Computed values

According to PBEsol+D3, hexagonal CsPo (space group P6₃/mmc) has a bulk modulus of 15 GPa.